Compound & Space group & System & Method & Remark & Result & measured \\
\hline
V$_2$AlC (vanadium aluminum carbide) & - & film with its surfaces parallel to the (11$\bar{2}$0) planes, slab thickness of about 7 Å, indexed in the ordered cell, Al atoms nearest the surface replaced with Si & HISS & - & theoretical electronic band gap 0.00 eV & - \\
Hg$_4$Mg$_8$Te$_7$SSe$_4$ & P3m1 & - & MACE-MPA-0 (machine-learned potential) & - & mean atomic volume 32.4 Å3/atom & - \\
Pt$_2$NiGe$_4$ (platinum nickel germanide) & R$\bar{3}$m & (11$\bar{2}$0) surface plane, d$_{slab}$ = 7.8 Å & HSE06 & doubtful: it includes the strain energy of another functional's geometry & surface energy σ 1.05 J/m^2 & - \\
Ta$_2$AlO$_6$ (tantalum aluminum oxide) & P4$_2$/mnm & (001) surface plane, d$_{slab}$ = 17.9 Å & r²SCAN+SOC & - & E$_{vac}$ − E$_{CBM}$ 4.02 eV & - \\
Ni & Fm-3m & As substituting for Ni, 1 in 27 & PET-OMat-S (machine-learned potential) & - & substitutional energy -0.44 eV & - \\
CdI$_2$ (cadmium iodide) & - & 2D sheet & rev-vdW-DF2 & - & ionization potential 6.51 eV & - \\
RbSbF3Br & P-1 & (010) surface, 20.4 Å film & HISS & - & theoretical electronic band gap 5.31 eV & - \\
BaCuAs (barium copper arsenide) & P2$_1$3 & (001) surface plane, d$_{slab}$ = 13.2 Å & r²SCAN+SOC & doubtful: it includes the strain energy of another functional's geometry & surface energy σ 0.64 J/m^2 & - \\
ordered Cs$_{0.5}$Rb$_{1.5}$ZnSn & Pm & gallium incorporated on the zinc sublattice (Ga$_\text{Zn}$), 1 in every 8 substituted & HSE06 & - & theoretical widest DOS gap near the Fermi level E$_F$ 0.302 eV; theoretical E$_{LUMO}$ − E$_{HOMO}$ 0.302 eV; net spin magnetic moment per cell 1 μ_B; largest local magnetic moment (spin contribution) 0.119 μ_B & - \\
BaBiS$_2$F & P4/nmm & (100) surface plane, d$_{slab}$ = 8.4 Å & LDA & doubtful: it includes the strain energy of another functional's geometry & surface energy σ 0.48 J/m^2 & - \\
ScRhPtZn intermetallic & F$\bar{4}$3m & neutral rhodium-on-platinum antisite (Rh$_\text{Pt}$), 32-atom supercell, referenced to the pure elements & LDA & doubtful: it includes the strain energy of another functional's geometry & defect formation enthalpy ΔH$_f$ 0.26 eV & - \\
M'-type GdTaO$_4$ & - & (010) surface plane, d$_{slab}$ = 10.9 Å & HISS & - & ionization potential 9.19 eV & - \\
Sn₄Ga₂Mn₆Y & P6/mmm & substitutional lead on the tin site (PbSn) (8-fold site), site fraction 1/12 & r2SCAN & - & mean density of states in a window of roughly ±0.4 eV centred on E$_F$ 0.612 states/eV per atom; spin polarization near E$_F$ -33.36 %; net spin magnetic moment per cell 44.81 μ_B; largest local magnetic moment (spin contribution) 2.855 μ_B & - \\
Pb2CdSnTe4 & P4mm & P substituting for Te (next to 1 Cd, 1 Pb and 4 Sn), 1 in 16 & r2SCAN & - & lattice parameter a 4.505 angstrom; c 12.66 angstrom; average distance from the dopant site to its 6 nearest neighbors 2.906 angstrom; change in average atomic volume -1.542 % & - \\
CdO (cadmium oxide) & P6$_3$/m & (10$\bar{1}$0) surface plane, d$_{slab}$ = 19.7 Å & HSE06 & - & E$_{vac}$ − E$_{CBM}$ 4.34 eV & - \\
Ti$_7$WC$_6$N$_2$ & Pm & hafnium incorporated on the titanium sublattice (Hf$_\text{Ti}$) (site 1 of 7), 1 in every 14 substituted & PBEsol & - & mean density of states in a window of roughly ±0.4 eV centred on E$_F$ 0.307 states/eV per atom & - \\
BaMg$_2$Bi$_2$ intermetallic & I4/mmm & neutral bismuth-site vacancy (V$_\text{Bi}$), 45-atom supercell, referenced to the pure elements & PET-MAD-S 1.6 (machine-learned potential) & - & defect formation enthalpy ΔH$_f$ 2.45 eV & - \\
MnFe7 & I4/mmm & - & MACE-MPA-0 (machine-learned potential) & - & mean atomic volume 11.7 Å3/atom & - \\
Fe$_9$Ge (iron germanide) & C2/m & (010) surface plane, d$_{slab}$ = 6.0 Å & PBEsol & - & surface energy σ 2.62 J/m^2 & - \\
ordered Hf$_{0.25}$Zr$_{0.75}$S$_2$ & P2/m & selenium incorporated on the sulfur sublattice (Se$_\text{S}$) (site 2 of 4), 1 in every 24 substituted & r²SCAN+D3(BJ) & - & lattice parameter a 8.634 angstrom; unit cell dimension b 3.667 angstrom; c 8.672 angstrom; average distance from the dopant site to its 3 nearest neighbors 2.677 angstrom; change in average atomic volume 0.501 % & - \\
TiTa$_2$ intermetallic & I4/mmm & (110) surface plane, d$_{slab}$ = 7.0 Å & TASK & - & E$_{vac}$ − E$_F$ 4.61 eV & - \\
L10 CoNi & - & - & r²SCAN+SOC & - & net magnetization 1.27 Bohr magnetons per atom & Co0.5Ni0.5 (alloy, fcc, Fm-3m): saturation moment per atom = 1.173 μB (298 K) \\
Y$_5$Bi$_4$Te (yttrium bismuth telluride) & I4/m & (110) surface plane, d$_{slab}$ = 13.9 Å & LDA & - & theoretical electronic band gap 0.00 eV & - \\
UPbO4 & Pbcm & Ga substituting for Pb, 1 in 4 & HSE06 & - & theoretical E$_{LUMO}$ − E$_{HOMO}$ 1.668 eV; net spin magnetic moment per cell 1 μ_B; largest local magnetic moment (spin contribution) 0.540 μ_B & - \\
HMnCl3 & - & Cu substituting for Mn in a sheet, 1 in 6 & r2SCAN & not the ground state & substitutional energy 2.80 eV & - \\
Y$_2$PdAg intermetallic & Fm$\bar{3}$m & - & r²SCAN+rVV10 & - & heat of formation -0.61 eV per atom & - \\
Ba$_8$La intermetallic & I4/mmm & - & PBEsol & - & mean atomic volume 53.7 Å3/atom & - \\
Cu$_5$Ge (copper germanide) & C2/m & - & SevenNet-0 (machine-learned potential) & without LO-TO splitting & highest Γ-point phonon frequency 209 cm⁻¹ & - \\
CuZn$_2$AlSe$_4$ (copper zinc aluminum selenide) & Pm & - & r2SCAN & - & mean atomic volume 22.3 Å3/atom & - \\
ScNbCo$_2$Sb$_2$ (scandium niobium cobalt antimonide) & Pmn2$_1$ & (010) surface plane, d$_{slab}$ = 8.4 Å & SOGGA & doubtful: it includes the strain energy of another functional's geometry & surface energy σ 2.25 J/m^2 & - \\
Ba$_2$LaPd$_4$Sn$_3$ intermetallic & C222 & cesium incorporated on the barium sublattice (Cs$_\text{Ba}$), 1 in every 6 substituted & HSE06 & - & substitutional energy 2.03 eV & - \\
LaRhP & P63/mmc & (11-20) surface, 6.1 Å film & MS1 & doubtful: it includes the strain energy of another functional's geometry & surface energy σ 1.34 J/m^2 & - \\